Calculations on a lone H2 molecule on free-standing monolayer 1H-MoS2 with a hole of one ring made by removing three Mo and three S columns (chemisorbed) with HSE06-D3(BJ) on r2SCAN+rVV10 geometries (remark: one such state, which may not be the lowest) yield a largest antiparallel local magnetic moment (magnitude, within the PAW sphere) of 0.74 Bohr magnetons, a largest local magnetic moment (magnitude, within the PAW sphere) of 0.74 Bohr magnetons and a calculated occupied–unoccupied gap at the Brillouin-zone centre (72-atom periodic sheet) of 0.93 eV.

With r2SCAN+rVV10, we obtain for one O atom on isolated single-layer graphene with a 6-atom vacancy of one ring (in the landing configuration) a largest antiparallel local magnetic moment (magnitude, within the PAW sphere) of 0.57 Bohr magnetons and a largest local magnetic moment (magnitude, within the PAW sphere) of 0.57 Bohr magnetons.